First-principles data

formula & space group & system & theory & remark & surface energy γ [J/m^2] \\
\hline
BaPdGe & No. 198 & (001) slab, 13.5 Å thick film & MACE-MPA-0 (machine-learned potential) & - & 0.71 \\
Mg2Zn3Te5 & No. 119 & (100) slab, 4.4 Å thick film & PET-OMat-S (machine-learned potential) & - & 0.21 \\
Y4Ag3Zn & No. 123 & (110) slab, 5.0 Å thick film & r²SCAN+D3(BJ) & doubtful: it includes the strain energy of another functional's geometry & 1.30 \\
Pt4Pd5Zn & No. 47 & (110) slab, 9.0 Å thick film & HISS & doubtful: it includes the strain energy of another functional's geometry & 1.46 \\
CrCo5 & No. 12 & (100) slab, 14.7 Å thick film & MACE-MPA-0 (machine-learned potential) & - & 2.59 \\
Mg2NiSi & No. 194 & (11-20) slab, 10.2 Å thick film & r2SCAN & - & 1.16 \\
Al6AsSb5 & No. 5 & (100) slab, 6.4 Å thick film & PBEsol & - & 0.67 \\
Ti4Mo3 & No. 12 & (100) slab, 9.5 Å thick film & r2SCAN & - & 2.64 \\
Hf2Nb2CN3 & P2/m & (110) surface, 8.0 Å film & HSE06 & doubtful: it includes the strain energy of another functional's geometry & 2.11 \\
Sr2MgSn & No. 225 & (110) slab, 11.3 Å thick film & PET-MAD-S 1.6 (machine-learned potential) & - & 0.53 \\
rock salt PbPo & - & (001) slab, 13.1 Å thick film & r2SCAN & - & 0.16 \\
Al2BP2As & No. 119 & (100) slab, 9.1 Å thick film & r2SCAN & - & 0.86 \\